Within PBE+U, tetragonal WZrLi2O6 (space group P4/m) is found to have a volume of 11.9 Å³ per atom. monoclinic IrV2HfO8 (space group C2/m) was studied in PBE, where its density of states within about 0.4 eV of the Fermi level equals 0.419 states/eV per atom, its spin polarisation near the Fermi level equals 54.08 % and its largest spin moment on one atom equals 0.480 μB. orthorhombic Zr2Ba2Se3Te3 (space group Amm2) was studied in PBEsol, where its volume equals 30.0 Å³ per atom. Within PET-OMat-S (machine-learned potential), tetragonal Ga2NAs (space group P-4m2) is found to have a volume of 17.1 Å³ per atom.